First-principles data

r²SCAN gives tetragonal ClHPb (P4/nmm) (remark: doubtful) an electron effective mass m* of 0.35 m_e.
r²SCAN gives cubic BAs (F-43m) (at 12 GPa) an electron effective mass m* of 0.28 m_e.